Simulation summary

Crystal	System	Functional	Remark	Energy change on moving Y from the middle of the film to this layer (negative if favorable) [eV per Y]
a free-standing (101) film of 6 cation layers cut from anatase (I41/amd) TiO2	2×1 cell, bare, doped with 1 Y for Ti and 1 interstitial H per 39 Å² cell, dopants in the second cation layer	r2SCAN on r2SCAN+rVV10 geometries	the same calculation in r2SCAN+rVV10 missed its lab check	-0.094
a free-standing (101) film of 6 cation layers cut from tetragonal (P42/nmc) HfO2	indexed on a 3.6 × 3.6 × 5.2 Å cell, with 2 H2O taken up on each face, doped with 2 Y for Hf and 1 O vacancy per 45 Å² cell, dopants in the second cation layer at the face with the lower vacuum level before doping	r2SCAN on r2SCAN+rVV10 geometries	the same calculation in r2SCAN+rVV10 missed its lab check; the doped film is only metastable with the dopants in the middle	0.002